Computed values

Fe6As2P (space group P-6) / r²SCAN (remark: doubtful: it includes the strain energy of another functional's geometry) / Fe$_2$P–Fe$_2$As mixing energy (P-62m endmembers as reference) 7.613 meV per atom
FeCoNi(010) slab (space group Imm2, No. 44), film thickness 5.3 Å / PBEsol / avg. NN distance r$_{NN}$ 2.433 Å / film thickness t from the outermost nuclear positions 3.478 Å / shortest interatomic distance 2.426 Å
Mg$_4$InSb (space group R-3m, No. 166) / PBEsol / unit-cell edge length a 4.752 Å / lattice parameter c 23.82 Å
In$_3$SbP$_2$ (space group I-4m2, No. 119) / r²SCAN / elastic stiffness c44 36.25 GPa / largest normal-mode wavenumber at the simulation cell's Brillouin-zone center 303.6 cm^-1 / ν$_H$ 0.288 / estimated Vickers hardness (empirical correlation) 4.348 GPa / polycrystalline longitudinal elastic wave velocity v$_l$ 4.356 km/s / transverse elastic wave velocity in the polycrystal 2.377 km/s